{"compound": "tetragonal HfAg5", "space_group": "P4/mmm", "method": "DFT (r2SCAN)", "energy of formation [eV/atom]": 0.0}
{"compound": "orthorhombic W3ZrS6Te2", "space_group": "Imm2", "system": "+2% [001] uniaxial strain", "method": "r²SCAN+D3(BJ)", "density of states within about 0.4 eV of the Fermi level [states/eV per atom]": 0.363, "energy relative to the unstrained cell [meV/atom]": 4.233, "uniaxial stress, positive in tension [GPa]": 3.240}